First-principles data

HCl adsorbed on TiN(111), with a full layer of NH in the places of the next N (coverage 1.08 per nm², reacted: split into Cl (unbound) and H (on N), 1 Cl-H bond opened) was studied in vdW-DF2 (remark: not checked against measurements; an idealized termination; other products may be lower), where its reactive adsorption energy from the gas (negative if exothermic) equals -0.46 eV.
Within ωB97M-V//r2SCAN+rVV10, ClF<sub>3</sub> on Si(100)(2×1) with a single NH<sub>2</sub> and a single H on each dimer, the NH<sub>2</sub> groups aligned on one side of the row (coverage 0.85 per nm², reacted: split into Cl (on Si) and 3 × F (on Si), 3 Cl-F bonds opened) (remark: not checked against measurements; other products may be lower) is found to have a reactive adsorption energy from the gas (negative if exothermic) of -11.79 eV.
Within HSE06-D3//r2SCAN+rVV10, SiMe3(NEt2) adsorbed on hydroxylated anatase TiO2(001), with 4.7 terminal OH per nm² (coverage 0.78 per nm², reacted: SiC7H20N (with H from the surface, unbound)) (remark: not checked against measurements; the real surface's reconstruction is left out; other products may be lower) is found to have a reactive adsorption energy from the gas (negative if exothermic) of -1.36 eV.
Within vdW-DF2, SiMe2(NMe2)2 adsorbed on bare Mo(110) (coverage 0.89 per nm², reacted: split into SiC5H15N2 (on Mo) and CH3 (on Mo), 1 Si-C bond opened) (remark: the same calculation in r2SCAN+rVV10 missed its lab check; other products may be lower) is found to have a reactive adsorption energy from the gas (negative if exothermic) of -0.56 eV.